Calculations on SnPbGe3Si3 in Pm with GGA-PBEsol yield a polycrystalline shear wave velocity of 2.684 km s⁻¹ and a Debye temperature (elastic) of 303.5 K. With HSE06, we obtain for As2La3P in P-3m1 a cell volume per atom of 28.9 Å³ per atom.